First-principles data

We ran PBEsol on Ti2CO [R-3m] and found that its a-axis lattice constant is 3.004 Å, its c-axis length is 15.01 Å, its calculated density is 5.255 g/cm3, its mean nearest-neighbour distance is 2.110 Å and its shortest nearest-neighbor distance is 2.079 Å.